Calculated properties

At the ωB97X-D3(BJ) level, gaseous PtF4⁺ (quartet, cation of: platinum tetrafluoride) shows a distance between the central Pt atom and a coordinating F atom of 1.798 Å, a F-Pt-F bond angle (min.) of 90 degrees and a θ_max(F–Pt–F) of 180 degrees.
According to ωB97X-D3(BJ), the exchange reaction PtF6(g) + BH3(g) → PtHF5(g) + BH2F(g) has a reacting Pt-F bond length in reactant 1 of 1.82 Å, a Pt-F Mayer BO (reacting bond, reactant 1) of 0.93, a Hirshfeld partial charge on the Pt atom of the first reactant of 1.05 e, a R_B–H (reacting bond in reactant 2) of 1.20 Å, a Mayer bond order (MBO) of the reactive B–H bond in the second reactant of 0.98 and a net atomic charge of B in the second reactant from Hirshfeld analysis of 0.18 e.
According to ωB97X-D3(BJ), the PtF5···SiH3F product complex formed by gas-phase abstraction from PtF6 by SiH3 (multiplicity = 2) has a Pt-F internuclear distance for the bond broken in going from reactants to products of 2.10 Å, a Pt–F Mayer BO (bond cleaved in the reaction) of 0.28, a d(Si–F) for the bond formed by the reaction of 1.69 Å and a bond order (Mayer) of the Si–F bond formed on going from reactants to products of 0.76.